Calculated properties

ordered Mg0.5Hg0.5S (Cm), Cu-on-Mg substitution (site 2 of 2), 1 in 8; DFT-PBEsol (remark: doubtful: the moment doesn't fit the electron count, so bands are partly filled on this k-mesh); net spin magnetization integrated over the cell 0.776 μB; maximum site-projected spin moment 0.244 μB
H2 O13 Ti6 (C2/m), neutral H monovacancy, 42-atom cell; DFT (r2SCAN); net spin magnetization integrated over the cell 1 μB; maximum site-projected spin moment 0.661 μB
Co1 Na3 O2 (P4_2/mnm), Mg-on-Na substitution (11-fold site), 1 in 24; r2SCAN+rVV10; net spin magnetization integrated over the cell 17 μB; maximum site-projected spin moment 1.844 μB
K2 Li1 Sb1 (Cmcm), neutral K monovacancy, 32-atom cell; DFT (r2SCAN) (remark: doubtful: the moment doesn't fit the electron count, so bands are partly filled on this k-mesh); net spin magnetization integrated over the cell 0.756 μB; maximum site-projected spin moment 0.143 μB
Mn3 O6 W1 (R-3), neutral W monovacancy (site 2 of 2), 40-atom cell; PBEsol+SOC (remark: not the ground state); net spin magnetization integrated over the cell 53.96 μB; maximum site-projected spin moment 4.299 μB; largest orbital moment magnitude on any atom 0.039 μB
O3 Sn1 Ti1 (P-1), Bi-on-Sn substitution, 1 in 6; r2SCAN+rVV10; net spin magnetization integrated over the cell 1 μB; maximum site-projected spin moment 0.417 μB
Ag1 Al1 O2 (P6_3/mmc), Pt-on-Al substitution, 12.5% Pt; AM05 (remark: doubtful); net spin magnetization integrated over the cell 0.005 μB; maximum site-projected spin moment 0.002 μB
Ni (R-3m), neutral interstitial H atom, 27-atom cell; DFT (r2SCAN) (remark: doubtful); net spin magnetization integrated over the cell 18.73 μB